formula	space group	measured	functional	result
Ta3YO9	Pnma	-	r2SCAN shifted to the HSE06 gap	refractive index at long wavelengths 2.17; electronic permittivity 4.70; refractive index at 589 nm 2.22; birefringence at long wavelengths 0.073; birefringence at 589 nm 0.085; Abbe number 32
double perovskite RuHoSr2O6	-	-	r2SCAN shifted to the HSE06 gap	refractive index at long wavelengths 2.21; electronic permittivity 4.90; refractive index at 589 nm 2.35; birefringence at long wavelengths 0.023; birefringence at 589 nm 0.048; onset of direct absorption at 1 per μm 2.89 eV
Tl5RbBr6	C2/m	-	r2SCAN+rVV10 shifted to the HSE06 gap	refractive index at long wavelengths 2.09; electronic permittivity 4.37; refractive index at 589 nm 2.19; birefringence at long wavelengths 0.001; birefringence at 589 nm 0.001; Abbe number 14
CdRb2SbH	P2_1/m	-	r2SCAN+rVV10 shifted to the HSE06 gap	refractive index at long wavelengths 2.45; electronic permittivity 5.99; refractive index at 589 nm 3.15; birefringence at long wavelengths 0.512; birefringence at 589 nm 1.261; onset of direct absorption at 1 per μm 2.20 eV
Ba2YFeO6	Fm-3m	-	r2SCAN+U shifted to the HSE06 gap	refractive index at long wavelengths 2.44; electronic permittivity 5.96; refractive index at 589 nm 2.80; onset of direct absorption at 1 per μm 2.34 eV; calculated onset above band gap 0.36 eV; onset of direct absorption at 10 per μm 2.49 eV
Pu3URb3S8	R-3m	-	r2SCAN+rVV10 shifted to the HSE06 gap	refractive index at long wavelengths 2.21; electronic permittivity 4.86; refractive index at 589 nm 2.44; birefringence at long wavelengths 0.327; birefringence at 589 nm 0.586; onset of direct absorption at 1 per μm 2.28 eV
MnMgLa2Sr2O8	C2/m	-	r2SCAN+U shifted to the HSE06 gap	refractive index at long wavelengths 2.10; electronic permittivity 4.42; refractive index at 589 nm 2.18; birefringence at long wavelengths 0.051; birefringence at 589 nm 0.053; onset of direct absorption at 1 per μm 2.85 eV
chalcopyrite BeGeP2	-	-	r2SCAN shifted to the HSE06 gap	refractive index at long wavelengths 3.04; electronic permittivity 9.25; refractive index at 589 nm 3.32; birefringence at long wavelengths 0.032; birefringence at 589 nm 0.044; onset of direct absorption at 1 per μm 2.87 eV
YPoBr	Pmmn	-	r2SCAN+rVV10 shifted to the HSE06 gap	refractive index at long wavelengths 2.53; electronic permittivity 6.38; refractive index at 589 nm 2.90; birefringence at long wavelengths 0.406; birefringence at 589 nm 0.749; onset of direct absorption at 1 per μm 2.37 eV
RbLuN4H8	C2/c	-	r2SCAN shifted to the HSE06 gap	refractive index at long wavelengths 1.65; electronic permittivity 2.74; refractive index at 589 nm 1.68; birefringence at long wavelengths 0.026; birefringence at 589 nm 0.034; Abbe number 33
AlNiZrLi	F-43m	-	r2SCAN shifted to the HSE06 gap	refractive index at long wavelengths 4.57; electronic permittivity 20.9; refractive index at 589 nm 4.08; onset of direct absorption at 1 per μm 1.31 eV; calculated onset above band gap 0.22 eV; onset of direct absorption at 10 per μm 1.49 eV
Cs4Sr3F10	I4/mmm	-	r2SCAN shifted to the HSE06 gap	refractive index at long wavelengths 1.47; electronic permittivity 2.17; refractive index at 589 nm 1.48; birefringence at long wavelengths 0.002; birefringence at 589 nm 0.003; Abbe number 85
Sc2Te3	Immm	-	r2SCAN+rVV10 shifted to the HSE06 gap	refractive index at long wavelengths 3.31; electronic permittivity 10.9; refractive index at 589 nm 4.28; birefringence at long wavelengths 0.161; birefringence at 589 nm 0.313; onset of direct absorption at 1 per μm 1.39 eV
Pa2Ba2O7	Imma	-	r2SCAN shifted to the HSE06 gap + SOC	refractive index at long wavelengths 1.92; electronic permittivity 3.68; refractive index at 589 nm 1.95; birefringence at long wavelengths 0.021; birefringence at 589 nm 0.022; Abbe number 42
C10H12N4O2SZn	P-1	-	r2SCAN+rVV10 shifted to the HSE06 gap	refractive index at long wavelengths 1.91; electronic permittivity 3.64; refractive index at 589 nm 2.04; birefringence at long wavelengths 0.597; birefringence at 589 nm 0.838; onset of direct absorption at 1 per μm 2.95 eV
zinc-blende CuCl	F-43m	refractive index = 1.973 (at 589 nm), electronic permittivity = 3.7	r2SCAN shifted to the HSE06 gap	refractive index at long wavelengths 2.00; electronic permittivity 4.02; refractive index at 589 nm 2.10; onset of direct absorption at 1 per μm 2.42 eV; calculated onset above band gap 0.01 eV; onset of direct absorption at 10 per μm 5.07 eV
Al2PbCl8	C2/c	-	r2SCAN shifted to the HSE06 gap + SOC	refractive index at long wavelengths 1.78; electronic permittivity 3.18; refractive index at 589 nm 1.82; birefringence at long wavelengths 0.018; birefringence at 589 nm 0.021; Abbe number 28
PbCs2GeO4	Pmmn	-	r2SCAN shifted to the HSE06 gap + SOC	refractive index at long wavelengths 1.90; electronic permittivity 3.60; refractive index at 589 nm 1.95; birefringence at long wavelengths 0.056; birefringence at 589 nm 0.070; Abbe number 21
TaRhS4	Pmn21	-	r2SCAN+rVV10 shifted to the HSE06 gap	refractive index at long wavelengths 3.47; electronic permittivity 12.0; refractive index at 589 nm 3.51; birefringence at long wavelengths 0.960; birefringence at 589 nm 0.870; onset of direct absorption at 1 per μm 1.06 eV
CsLiPuS3	P21/m	-	r2SCAN+rVV10 shifted to the HSE06 gap	refractive index at long wavelengths 2.27; electronic permittivity 5.15; refractive index at 589 nm 2.42; birefringence at long wavelengths 0.319; birefringence at 589 nm 0.452; onset of direct absorption at 1 per μm 1.81 eV
C18H14F4I2N2S2	P-1	-	r2SCAN+rVV10 shifted to the HSE06 gap	refractive index at long wavelengths 1.84; electronic permittivity 3.37; refractive index at 589 nm 1.90; birefringence at long wavelengths 0.425; birefringence at 589 nm 0.487; Abbe number 19
Fe4OF6	P-1	-	r2SCAN+U shifted to the HSE06 gap	refractive index at long wavelengths 1.66; electronic permittivity 2.75; refractive index at 589 nm 1.68; birefringence at long wavelengths 0.017; birefringence at 589 nm 0.018; Abbe number 41
NaCl5	Cm	-	r2SCAN+rVV10 shifted to the HSE06 gap	refractive index at long wavelengths 1.83; electronic permittivity 3.36; refractive index at 589 nm 1.91; birefringence at long wavelengths 0.762; birefringence at 589 nm 0.905; onset of direct absorption at 1 per μm 3.40 eV
Al2Se5	I4/m	-	r2SCAN+rVV10 shifted to the HSE06 gap	refractive index at long wavelengths 3.01; electronic permittivity 9.07; refractive index at 589 nm 3.55; birefringence at long wavelengths 0.844; birefringence at 589 nm 1.400; onset of direct absorption at 1 per μm 2.53 eV
PaAgTl2S4	P2/m	-	r2SCAN+rVV10 shifted to the HSE06 gap	refractive index at long wavelengths 2.95; electronic permittivity 8.68; refractive index at 589 nm 3.56; birefringence at long wavelengths 0.327; birefringence at 589 nm 0.571; onset of direct absorption at 1 per μm 1.59 eV
Tl2HfSb2O6	C2/m	-	r2SCAN+rVV10 shifted to the HSE06 gap	refractive index at long wavelengths 2.41; electronic permittivity 5.78; refractive index at 589 nm 2.60; birefringence at long wavelengths 0.274; birefringence at 589 nm 0.453; onset of direct absorption at 1 per μm 1.92 eV
SrTe3O8	C2/c	-	r2SCAN shifted to the HSE06 gap	refractive index at long wavelengths 2.04; electronic permittivity 4.15; refractive index at 589 nm 2.10; birefringence at long wavelengths 0.137; birefringence at 589 nm 0.158; Abbe number 24
AgYTe2	R-3m	-	r2SCAN+rVV10 shifted to the HSE06 gap	refractive index at long wavelengths 2.55; electronic permittivity 6.49; refractive index at 589 nm 2.87; birefringence at long wavelengths 0.210; birefringence at 589 nm 0.214; onset of direct absorption at 1 per μm 2.74 eV
CuCeS2	P2_1/c	-	r2SCAN shifted to the HSE06 gap	refractive index at long wavelengths 2.70; electronic permittivity 7.31; refractive index at 589 nm 3.14; birefringence at long wavelengths 0.116; birefringence at 589 nm 0.388; onset of direct absorption at 1 per μm 2.10 eV
LiMn2P4O14	P1	-	r2SCAN+U shifted to the HSE06 gap	refractive index at long wavelengths 1.95; electronic permittivity 3.81; refractive index at 589 nm 1.99; birefringence at long wavelengths 0.215; birefringence at 589 nm 0.685; onset of direct absorption at 1 per μm 1.68 eV
Na2Mn(SO4)2·4H2O	P21/c	-	r2SCAN+U shifted to the HSE06 gap	refractive index at long wavelengths 1.53; electronic permittivity 2.33; refractive index at 589 nm 1.54; birefringence at long wavelengths 0.013; birefringence at 589 nm 0.013; Abbe number 80
CrMnLa2O6	P-1	-	r2SCAN+U shifted to the HSE06 gap	refractive index at long wavelengths 2.19; electronic permittivity 4.81; refractive index at 589 nm 2.26; birefringence at long wavelengths 0.080; birefringence at 589 nm 0.095; onset of direct absorption at 1 per μm 3.00 eV